Calculated properties

Task: estimate the r2SCAN+U result for NiInGaF6 [P312].
Answer: hole effective mass in the ab plane 1.9 m₀ and mh* along c 1.4 m₀

Task: estimate the r2SCAN+rVV10 result for C15H16N2O [Cc].
Answer: m* of holes at 7° from the c-axis 1.2 m₀ and hole effective mass at 7° from the normal to the bc plane 6.0 m₀

Task: estimate the r2SCAN result for TbErCF2 [P3m1, No. 156].
Answer: hole effective mass in the ab plane 1.6 m₀ and mh* along c 15 m₀

Task: estimate the r2SCAN result for Sr2CuF6 [Pba2, No. 32].
Answer: effective mass of holes in the a direction 24 m₀

Q: What does r2SCAN give for Sr3Sc2O5Te [P4/mmm, No. 123]?
A: The hole effective mass in the ab plane is 0.46 m₀.

Task: estimate the r2SCAN result for LiAgCuCl4 [Imma, No. 74].
Answer: effective mass of holes in the a direction 1.9 m₀ and hole eff. mass (b direction) 2.2 m₀

Q: What does r2SCAN give for anglesite (PbSO4) [Pnma, No. 62]?
A: The effective mass of holes in the a direction is 1.2 m₀, the mh* along c is 1.3 m₀ and the hole eff. mass (b direction) is 5.7 m₀.

Task: estimate the r2SCAN result for KRaY(BO3)2 [R3m].
Answer: hole effective mass in the ab plane 1.2 m₀

Q: What does r2SCAN+rVV10 give for Cs3InO3 [C2/m]?
A: The hole effective mass at 7 degrees from the crystallographic a direction is 4.1 m₀, the hole eff. mass (7° from ab-plane normal) is 7.8 m₀ and the hole eff. mass (b direction) is 9.0 m₀.

Task: estimate the r2SCAN result for Tl2BaTa2O7 [I4/mmm].
Answer: hole effective mass in the ab plane 0.90 m₀ and mh* along c 8.9 m₀

Task: estimate the r2SCAN+rVV10 result for LiBaBiS3 [P2_1/m, No. 11].
Answer: hole effective mass at 16° from the normal to the bc plane 0.96 m₀, hole eff. mass (b direction) 1.2 m₀ and m* of holes at 16° from the c-axis 3.5 m₀

Q: What does r2SCAN+U give for Co6OF11 [Amm2, No. 38]?
A: The effective mass of holes in the a direction is 3.2 m₀ and the mh* along c is 28 m₀.

Task: estimate the r2SCAN result for Y2Zr2O5S2 [I4/mmm, No. 139].
Answer: hole effective mass in the ab plane 0.55 m₀

Q: What does r2SCAN+rVV10 give for Li3AgU2Te6 [C2/m, No. 12]?
A: The hole eff. mass (b direction) is 3.3 m₀, the hole effective mass at 5° from the normal to the bc plane is 3.4 m₀ and the m* of holes at 5° from the c-axis is 12 m₀.

Q: What does r2SCAN give for LiSb3O8 [P2_1/c, No. 14]?
A: The m* of holes at 18° from the c-axis is 2.1 m₀ and the hole mass transverse to that direction is 1.6 m₀.

Q: What does r2SCAN give for CdIn2GeN4 [I-42m, No. 121]?
A: The hole effective mass in the ab plane is 1.1 m₀ and the mh* along c is 0.70 m₀.

Q: What does r2SCAN give for La2Nd2O4Se3 [Amm2, No. 38]?
A: The effective mass of holes in the a direction is 0.17 m₀, the hole eff. mass (b direction) is 2.0 m₀ and the mh* along c is 11 m₀.

Q: What does r2SCAN+rVV10 give for C7H11ClN2O2S [P-1, No. 2]?
A: The hole mass mh at 7 degrees from [10−1] is 1.8 m₀, the mh* (9° from b) is 10 m₀ and the hole mass mh at 20 degrees from [101] is 16 m₀.

Q: What does r2SCAN give for Rb2ScPu3O12 [C2, No. 5]?
A: The hole mass mh at 21 degrees from [101] is 8.3 m₀, the hole eff. mass (b direction) is 10 m₀ and the hole mass mh at 11 degrees from [10−1] is 46 m₀.

Task: estimate the r2SCAN result for MgAu2F8 [P2_1/c, No. 14].
Answer: hole eff. mass (b direction) 1.6 m₀ and m* of holes at 7° from the c-axis 49 m₀

Q: What does r2SCAN+rVV10 give for C10H7N3 [P-1, No. 2]?
A: The hole effective mass at 3 degrees from the crystallographic a direction is 0.81 m₀, the hole mass mh at 15 degrees from [1−1−1] is 25 m₀ and the hole mass mh at 6 degrees from [01−1] is 39 m₀.

Q: What does r2SCAN+rVV10 give for C6H20Br2N2O2 [P-1, No. 2]?
A: The hole effective mass at 2° from the normal to the ac plane is 3.5 m₀, the m* of holes at 8° from the c-axis is 15 m₀ and the hole effective mass at 8° from the normal to the bc plane is 43 m₀.

Task: estimate the r2SCAN+U+rVV10 result for FeSeBr7 [Pc, No. 7].
Answer: hole eff. mass (b direction) 7.6 m₀, hole effective mass at 20° from the normal to the bc plane 8.8 m₀ and m* of holes at 20° from the c-axis 14 m₀

Q: What does r2SCAN+rVV10 give for RbSiH [P21/m]?
A: The hole effective mass at 21° from the normal to the bc plane is 0.69 m₀, the hole mass mh at 8 degrees from [10−1] is 1.9 m₀ and the hole eff. mass (b direction) is 2.6 m₀.